DFT results

r2SCAN+rVV10 predicts that ZrSn₂O₄ (P2₁/c, no. 14) has a ΔHf of -2.41 eV per atom.